OTa54 in P4/mmm, without spin polarization by r2SCAN -> density 16.57 g/cm³, cohesive energy 7.94 eV/atom, states at Fermi level 1.13 per eV per atom
Co2Ga3Mn in P4/mmm by r2SCAN -> density 8.52 g/cm³, energy above competing phases 51 meV/atom, cohesive energy 3.71 eV/atom, states at Fermi level 0.44 per eV per atom
Sr7W4O19 in C2/m by r²SCAN+rVV10 -> density 7.01 g/cm³, energy above competing phases -14 meV/atom, cohesive energy 6.39 eV/atom
L21 InPd2Ti by r²SCAN+rVV10 -> density 9.62 g/cm³, energy above competing phases -29 meV/atom, cohesive energy 4.74 eV/atom, states at Fermi level 0.83 per eV per atom
CaB6 (calcium hexaboride) in Pm-3m by r2SCAN -> density 2.46 g/cm³, energy above competing phases -144 meV/atom, cohesive energy 6.08 eV/atom, states at Fermi level 0.01 per eV per atom; vs lab value: density 2460 kg/m³ (CaB6 type)
PtZr in Cmcm by r2SCAN -> density 12.42 g/cm³, energy above competing phases -136 meV/atom, cohesive energy 6.89 eV/atom, states at Fermi level 0.38 per eV per atom
BiInSe3 in P-3m1, no spin by rev-vdW-DF2 -> density 6.69 g/cm³
HgMg2Se4Zn in I-42m by r2SCAN -> density 5.02 g/cm³, energy above competing phases 14 meV/atom, cohesive energy 2.93 eV/atom
orthorhombic holmium chromite by r²SCANh -> density 8.20 g/cm³, energy above competing phases -63 meV/atom
Y26S27 in Fm-3m, no spin by r²SCAN+rVV10 -> density 4.68 g/cm³, cohesive energy 6.03 eV/atom, states at Fermi level 0.454 per eV per atom
half-Heusler NbRuSb in F-43m by r²SCAN+rVV10 -> density 9.04 g/cm³, energy above competing phases -201 meV/atom, cohesive energy 5.94 eV/atom
alpha-SrCN2 in Pnma by r2SCAN -> density 3.18 g/cm³, energy above competing phases -417 meV/atom, cohesive energy 5.72 eV/atom
AlCu8In7S8Se8 in C2 by HSEsol -> density 5.26 g/cm³, energy above competing phases 16 meV/atom
Cu15Mo8O32V in P1 by r2SCAN -> density 4.85 g/cm³, energy above competing phases 106 meV/atom, cohesive energy 4.95 eV/atom
zinc-blende gallium nitride in F-43m, without spin polarization by r2SCAN -> density 6.09 g/cm³, cohesive energy 4.43 eV/atom; vs lab value: GaN (P63mc): cohesive energy 204.7 kcal/mol (298 K); GaN (zincblende, F-43m): density 6.095 g/cm³
Co(HCO2)2·2H2O in P2_1/c by r²SCAN+U -> density 2.17 g/cm³, energy above competing phases 75 meV/atom
Er3S4 in Cmmm by r2SCAN -> density 6.49 g/cm³, energy above competing phases 9 meV/atom, states at Fermi level 0.21 per eV per atom
Ag8In8Te15S in C2 by HSEsol -> density 6.01 g/cm³, energy above competing phases 6 meV/atom
B90Hf44W in Cmmm by r2SCAN -> density 11.26 g/cm³, energy above competing phases 6 meV/atom, cohesive energy 7.31 eV/atom, states at Fermi level 0.11 per eV per atom
As7AuIn8S32 in P1 by r²SCAN+rVV10 -> density 3.65 g/cm³, energy above competing phases 148 meV/atom, cohesive energy 3.26 eV/atom
scheelite-type potassium perrhenate by r²SCAN+rVV10 -> density 4.91 g/cm³, energy above competing phases -206 meV/atom, cohesive energy 5.45 eV/atom; vs lab value: density 4.68 g/cm³ (tetragonal)
Ba2O3Ru in Immm by r²SCAN+rVV10 -> density 6.78 g/cm³, energy above competing phases 95 meV/atom, cohesive energy 5.51 eV/atom
GaK3S3 in P2_1/c by r2SCAN -> density 2.33 g/cm³, energy above competing phases -27 meV/atom, cohesive energy 3.36 eV/atom
Cd24CrO32Zn7 in Cm by r2SCAN -> density 6.40 g/cm³, energy above competing phases 74 meV/atom, cohesive energy 3.34 eV/atom, states at Fermi level 0.05 per eV per atom